Calculations on a neutral S vacancy (next to 2 Mn and 1 Ti) in a sheet of TiMn$_{2}$S$_{6}$ (27-site supercell) with DFT (r2SCAN) yield a net spin magnetisation per cell of 19.99 μ_B and a maximum spin magnetic moment on a single atom of 3.595 μ_B.
With vdW-DF, we obtain for Zn at the Bi position in trirutile-type MgBi$_{2}$O$_{6}$ (1-in-8 replacement) (remark: doubtful: the moment doesn't fit the electron count, so bands are partly filled on this k-mesh) a net spin magnetisation per cell of 2.895 μ_B and a maximum spin magnetic moment on a single atom of 0.385 μ_B.
Calculations on P at the O position (next to 2 Ca and 2 Sn) in orthorhombic calcium stannate (1-in-24 replacement) with r2SCAN+D3(BJ) yield a net spin magnetisation per cell of 1 μ_B and a maximum spin magnetic moment on a single atom of 0.491 μ_B.
With N12, we obtain for Ni substituting for Mn in Mg3MnO4 (space group Cmmm) (1 in 8) a net spin magnetisation per cell of 3 μ_B and a maximum spin magnetic moment on a single atom of 4.332 μ_B.